{"compound": "wurtzite GaN", "space_group": "P63mc", "system": "boron–zinc complex (BGa–ZnGa), charge 0, spin 1/2, about C1 symmetry, nucleus: Ga with 4 N at 1.92 to 1.94 Å, 1.93 Å from the atom with the most spin", "method": "PBEsol on HSE06 geometries", "remark": "the isotropic part lacks core polarization", "Fermi contact term for ⁶⁹Ga [MHz]": -82.1, "⁶⁹Ga anisotropic hyperfine parameter b (A∥ = a + 2b) [MHz]": -1.81}
{"compound": "zinc-blende GaAs", "space_group": "F-43m", "system": "Ga on As's site next to a vacancy of As, charge 0, spin 1/2, about C1 symmetry, nucleus: Ga with 3 As at 2.47 to 2.50 Å and 1 Ga at 2.58 Å, 2.58 Å from the atom with the most spin", "method": "PBEsol on HSE06 geometries", "remark": "the isotropic part lacks core polarization", "Fermi contact term for ⁶⁹Ga [MHz]": 386, "⁶⁹Ga anisotropic hyperfine parameter b (A∥ = a + 2b) [MHz]": 24.5}
{"compound": "β-Ga2O3", "system": "iron–lithium complex (FeGa–LiGa), charge -1, spin 2, on the Ga site with 4 O at a mean 1.84 Å and the Ga site with 6 O at a mean 2.00 Å, about C1 symmetry, nucleus: Ga with 6 O at 1.93 to 2.07 Å, 3.03 Å from the atom with the most spin", "method": "PBEsol on HSE06 geometries", "remark": "the isotropic part lacks core polarization", "Fermi contact term for ⁶⁹Ga [MHz]": 20.0, "⁶⁹Ga anisotropic hyperfine parameter b (A∥ = a + 2b) [MHz]": 1.79}
{"compound": "theta-Al2O3", "system": "gallium–magnesium complex (GaAl–MgAl), charge +1, spin 1, on the Al site with 4 O at a mean 1.77 Å and the Al site with 6 O at a mean 1.93 Å, about C1 symmetry, nucleus: Ga with 4 O at 1.81 to 1.85 Å, part of the defect, 4.24 Å from the atom with the most spin", "method": "DFT-HSE06", "remark": "the isotropic part lacks core polarization", "Fermi contact term for ⁶⁹Ga [MHz]": -1.48, "⁶⁹Ga anisotropic hyperfine parameter b (A∥ = a + 2b) [MHz]": 0.14}